DFT results

When the B_Te defect in Mg3CdTe4 in P-43m, no. 215 (an ordered alloy) is calculated with DD-RSH-CAM, the free-to-bound emission linewidth at 300 K (hole capture in charge state -1) is 0.40 eV.
When the band of the symmetric C-H stretch of CH3 bonded to Al (one mode per cell) at the reacting site after the step O-H* + AlMe3 → O-AlMe2* + CH4 on hydroxylated monoclinic HfO2(-111), with 2.3 terminal OH and 2.3 bridging OH per nm² (1.3 nm² cell) is calculated with r2SCAN+rVV10 (remark: such values missed their lab check in r2SCAN+rVV10; the product may have lower forms), the vibrational frequency in the harmonic approximation is 2991 cm-1, the anharmonic vibrational frequency in the Morse approximation is 2863 cm-1 and the harmonic band position after H → D exchange is 2150 cm-1.
When a surface Zr atom (bonded to 6 O, and to Cl of the adsorbate; 1.1 Å below the adsorbate-free surface's top heavy atom) beside reacted SiMe3Cl (split into C3H9Si (on O) and Cl (on Zr)) on hydroxylated monoclinic ZrO2(001), with 7.5 bridging OH per nm² (coverage 0.93 per nm²) is calculated with HSE06 ΔSCF on r2SCAN+rVV10 geometries (remark: its lab check passed, but had no case like this; its calibration, in a metal, may not carry over; other products may be lower; less sure for a transition metal in a compound), the binding energy Eb of the zirconium 3d5/2 level with respect to the vacuum level of the surface without adsorbates (calibrated to one measured line) is 186.54 eV.
When Mn on Ga's site in GaAl7N8 in Cm (an ordered alloy) is calculated with r2SCAN with HSE06 band edges (remark: such peaks were too low in GaN; this method missed its lab check on levels), the vertical emission energy for radiative hole capture by the -1 state is 1.93 eV.
We ran r²SCAN on a nearest-neighbor In_Si–Ni_i pair in diamond cubic Si in Fd-3m, no. 227 (net spin 0 μB at charge +1 and 1 μB at charge 0) (remark: this method missed its lab check) and found that its (+/0) defect level above the top of the valence band is 0.05 eV and its donor ionization energy (+/0) is 0.72 eV.
We ran HSE06 ΔSCF on r2SCAN geometries on a nearest-neighbor Sc_Mg–V_Mg pair in MgO in Fm-3m, no. 225 (charge -1, atom: O with 4 Mg at 2.00 to 2.11 Å and 1 Sc at 2.03 Å, 2.0 Å from the defect) (remark: such values missed their lab check) and found that its ΔBE(O 1s) vs. defect-free bulk is -0.63 eV.
When BeSe in F-43m, no. 216 (in tension along [110], other stresses relaxed) is calculated with r²SCAN, the transverse strain ε_[001] under an applied tensile strain of 30% is -12.5 %.
When an O atom (bonded to 4 In; 3.25 Å from the defect) at interstitial H (charge +1; as a hydroxyl; nearest metals Ga at 2.3 Å, In at 2.4 Å, In at 2.6 Å, Ga at 2.7 Å and In at 2.9 Å) in a-InGaO (In:Ga = 1:2) is calculated with LAK on r2SCAN geometries (remark: such values missed their lab check; a learned potential made the glass), the C_Q(¹⁷O) is -2.82 MHz.
We ran HSE06-D3(BJ)//r2SCAN+rVV10 on the etch step *GaF + *NH + HCl(g) → *GaF-Cl + *NH-H (HCl splitting its H-Cl bond over GaF and NH) on (10-10) face of GaN with one F adsorbed on each topmost Ga site and one H on each topmost N site (0.99 nm² cell) (remark: not checked against measurements) and found that its pre-reaction adsorption energy (negative = favorable) is -0.48 eV and its energy change on forming the product from the separated reactants is 0.95 eV.
When V_O + 2 F near the a-SiO2/a-InGaZnO4 interface (3.3 Å into the amorphous InGaZnO4 from interface 1) is calculated with r²SCAN (remark: one site in one model; includes a wider rearrangement of the stack; a lower structure may be missing; not checked against measurements), the interstitial-F binding energy (positive if bound) relative to 2 separate F_i 5.1 Å into amorphous InGaZnO4, Fermi energy at the a-InGaZnO4 VBM is 1.83 eV.
We ran HISS on a Ge monovacancy near the interface between GeO2 and Ge(001) (5.1 Å into the Ge from interface 1, at a site bonded to 4 Ge) (remark: one site in one model; not converged with the cell's size; the same calculation in HSE06 missed its lab check) and found that its effective U for charge state 0 is 0.56 eV, its effective U for charge state -1 is 0.09 eV and its effective U for charge state -2 is 0.51 eV.
When AlSb (F-43m) at 6.25% O occupancy of the Sb site (1.1×10²¹ O atoms per cm³) (periodic array of neutral dopants, at the undoped r2SCAN+rVV10 lattice, site symmetry 3m, no spin-orbit coupling) is calculated with TASK on r2SCAN geometries (remark: not checked against measurements), the calculated mean energy of the second-lowest majority-spin impurity band in the gap above the valence band edge is 1.93 eV, the calculated E − EV at the bottom of the second-lowest majority-spin in-gap impurity band is 1.66 eV, the calculated upper edge of the second-lowest majority-spin in-gap impurity band relative to the VBM is 2.09 eV, the band filling of the second-lowest majority-channel impurity band inside the gap is 0.0 %, the fraction of the second-lowest majority-spin impurity band in the gap localized on O is 5 % and the weight of the second-lowest majority-spin in-gap impurity band on the atoms neighboring O is 28 %.
We ran DD-PBE0 on r2SCAN geometries on amorphous SiO2 (densified) containing one interstitial Rh atom (charge +2, Fermi level at mid-gap, mean over cells' lowest sites) (remark: not checked against measurements; the glass is a bond-switching model) and found that its insertion energy relative to an isolated Rh atom is -0.25 eV.
When an O atom (bonded to 2 In, 1 Ga and 1 Zn; 2.55 Å from the defect) at an O vacancy holding one H (charge -1; as H on metal; the missing O was bonded to 1 In and 2 Ga; nearest metals Ga at 1.6 Å, In at 1.7 Å, Ga at 2.1 Å, In at 3.5 Å and In at 3.6 Å) in a-In–Ga–Zn–O with cation ratio In:Ga:Zn = 4:1:1 is calculated with r²SCAN (remark: not checked against measurements; a learned potential made the glass; it may ionize in a larger cell; metals trap two of the electrons, and in HSE06 such forms are almost never as stable as charge +1; without the cell's charged background, about 0.2 eV higher per unit of positive charge; with the core hole its sign may differ), the initial-state contribution to the O 1s binding energy shift from the average over O atoms in the defect-free film is 0.29 eV and the O 1s binding energy shift in the initial-state approximation, relative to the same atom without the defect is -0.10 eV.
When an O atom (bonded to 4 Zn; 3.17 Å from the defect) at an O vacancy holding two H (charge 0; as two H on metals; the missing O was bonded to 1 Ga and 3 Zn; nearest metals Ga at 1.7 Å, Zn at 2.2 Å, Zn at 2.4 Å, Zn at 2.5 Å and Zn at 3.3 Å) in amorphous Ga-Zn oxide (Ga:Zn = 1:2) is calculated with HSE06 on r2SCAN geometries (remark: such values missed their lab check; a learned potential made the glass; includes a lasting rearrangement of the glass), the C_Q(¹⁷O) is -2.07 MHz.
We ran DD-r2SCAN on the Sb_Al defect in rhombohedral perovskite LaAlO3 (net spin 0 μB at charge +2 and 1 μB at charge +1) (remark: one charge is never the lowest (negative U); from an extrapolated curve; such values missed their lab check) and found that its reorganization energy in charge state +1, from the optimized geometry of charge state +2 is 1.75 eV and its Huang-Rhys parameter for charge state +1, from the relaxed geometry of charge state +2 is 26.
We ran HISS on an O vacancy with added F near the interface of amorphous SiO2 on β-Ga2O3(-201) (1.0 Å into the β-Ga2O3 from interface 1) (remark: one site in one model; not checked against measurements) and found that its binding energy Eb referenced to an isolated F atom, positive for a bound state, with the defect charge unchanged at +1 is 6.96 eV, its binding energy (positive if bound) relative to a free F atom (Fermi level at the VBM of β-Ga2O3) is 2.27 eV, its binding energy (positive if bound) relative to a free F atom (Fermi level at mid-gap of β-Ga2O3) is 4.95 eV and its binding energy (positive if bound) relative to a free F atom (Fermi level at the CBM of β-Ga2O3) is 5.82 eV.
We ran rev-vdW-DF2//r2SCAN+rVV10 on the reaction Sn(NH2)2* + 2 F* → Sn vacancy + SnF2(NH2)2(g) at a top Sn atom (originally bonded to 6 F) on SnF4(001) (1.65 nm² cell) (remark: not checked against measurements) and found that its E_des of the etch product is 4.20 eV.
When OH on As's site in free-standing monolayer arsenene (buckled honeycomb) is calculated with r2SCAN+rVV10 (remark: depends on the cell's size; not checked against measurements), the formation energy when neutral (from O2 gas, H2 gas and solid As) is -0.81 eV and the zero-charge defect formation energy with arsenic (μ_As) from the monolayer itself and other species from their elemental references is -0.72 eV.
We ran HSE06 ΔSCF on r2SCAN+rVV10 geometries on a C atom (in C4H13HfN2O; bonded to 3 H and N; one of 4 alike) of the adsorbed product of the step O-Hf(NMe2)3* + H2O → O-Hf(NMe2)2(OH)* + HNMe2 (earlier: Hf(NMe2)4 binds at O-H and loses NMe2 as HNMe2) on amorphous InGaZnO4 with a surface OH density of 6.9 nm⁻² (coverage 0.86 per nm²) (remark: not checked against measurements; one small patch, and a learned potential made the glass; the surface is metastable, as it has a lower form; the product may have lower forms) and found that its C 1s CLS referenced to C bonded to 3 H and N in free Hf(NMe2)4, average of 8 like atoms is -0.30 eV.
We ran r²SCAN on Li on Al's site in alpha-AlF3 in R-3c (remark: this charge state isn't settled) and found that its nearest-neighbour distance dNN of Li (neighbour: F), charge +1 is 1.86 Å, its off-center displacement of Li (charge state +1) is 0.04 Å, its nearest-neighbour distance dNN of Li (neighbour: F), charge -1 is 1.76 Å, its off-center displacement of Li (charge state -1) is 0.26 Å, its nearest-neighbour distance dNN of Li (neighbour: F), charge -2 is 1.92 Å and its off-center displacement of Li (charge state -2) is 0.01 Å.
When a C atom (in CH3; bonded to 3 H, and to Pt of the surface) of reacted SiMe3(NHSiMe3) (split into C5H16NSi2 (on Pt) and CH3 (on Pt)) on pristine Pt(111) (coverage 0.94 per nm²) is calculated with r2SCAN on r2SCAN+rVV10 geometries (remark: other products may be lower), the ground-state partial charge on C from Bader analysis is -0.16 e, the q_Bader(C) with the core hole (hole charge included) is -1.06 e and the screening electrons gained by the adsorbate with the core hole (Bader count, which overstates charge transfer) is 0.78.
When aqueous-phase [Zn(NO3)3(H2O)3]− (octahedral, singlet, ligand bound by 3 O; ligand, in any protonation state: nitrate) is calculated with ωB97M-V/SMD//B3LYP-D4 with 12 explicit outer waters, the combined IAO charge of all outer-sphere H2O molecules is -0.10 e.
We ran HSE06 on a nearest-neighbor Hf_Al–V_O pair in alpha-Al2O3 in R-3c, no. 167 (charge 0, spin 1/2, about C1 symmetry, nucleus: O with 3 Al at 1.83 to 1.96 Å and 1 Hf at 2.14 Å, 2.14 Å from the atom with the most spin) and found that its spin-up minus spin-down p occupation in the atom's PAW sphere is 0.019 electrons.